- Ag2CdTiSSe3 [Amm2]: MACE-MPA-0 (machine-learned potential) formation energy per atom -0.52 eV per atom
- Ti5Ru3 [P4/mmm, tetragonal]: optB88-vdW (remark: doubtful: it includes the strain energy of another functional's geometry) formation energy per atom -0.60 eV per atom
- LaAuSnS3 [Cmcm, orthorhombic]: r2SCAN meta-GGA formation energy per atom -1.18 eV per atom
- Au3Ge [Pmmn, orthorhombic]: PET-MAD-S 1.6 (machine-learned potential) (remark: doubtful: it relaxed to a cell whose proportions differ from the given one's by over 8%) formation energy per atom 0.15 eV per atom
- BaSnZr2O6 [Amm2, orthorhombic]: DFT-LDA (remark: doubtful: it includes the strain energy of another functional's geometry) formation energy per atom -3.21 eV per atom
- NbTa2Fe3 [P4/mmm, tetragonal]: r2SCAN meta-GGA formation energy per atom -0.01 eV per atom
- Au5Bi [P2/m, monoclinic]: BEEF-vdW formation energy per atom 0.03 eV per atom
- Mg2PbO4 [C2/m, monoclinic]: TPSS formation energy per atom -1.93 eV per atom
- ZrW3Si2 [Fmm2, orthorhombic]: SCAN (remark: doubtful: it includes the strain energy of another functional's geometry) formation energy per atom -0.17 eV per atom
- CaCuOSe [P4/nmm]: r2SCAN meta-GGA formation energy per atom -1.27 eV per atom
- SrIrIn2 [Cmcm]: DFT (PBEsol) formation energy per atom -0.42 eV per atom
- Fe2AsTe [P63/mmc]: MS0 formation energy per atom 0.11 eV per atom
- Ba2SrIrSe6 [Fm-3m, cubic]: LAK (remark: doubtful: it includes the strain energy of another functional's geometry) formation energy per atom -1.11 eV per atom
- NiNb2S4Se2 [C2/m, monoclinic]: DFT-LDA (remark: doubtful: it includes the strain energy of another functional's geometry) formation energy per atom -0.95 eV per atom
- LiAgAuTaTe4 [P222]: HSE06 hybrid DFT (remark: doubtful: it includes the strain energy of another functional's geometry) formation energy per atom -0.49 eV per atom
- Ag2AlGaO4 [R-3m, rhombohedral]: r2SCAN meta-GGA formation energy per atom -1.80 eV per atom